Calculated properties

1. Ti diffusion along the Σ5 twist grain boundary on the (001) plane of fcc Rh: RPBE (remark: the same calculation in r2SCAN missed its lab check; may depend on the cell's width) activation energy difference relative to bulk diffusion, along the easiest direction -1.69 eV, ΔQ + E_seg for the direction of lowest activation energy, with ΔQ = Q_gb − Q_bulk -1.83 eV